We ran PBEsol on Hf2RuPd in Fm-3m and found that its E<sub>f</sub> is -0.6 eV atom⁻¹.

Experimentally, MgCN2 (R-3m) has a formation enthalpy of -252.3 kJ/mol. We ran r²SCAN on MgCN<sub>2</sub> in I-42d, No. 122 and found that its E<sub>f</sub> is -0.7 eV atom⁻¹.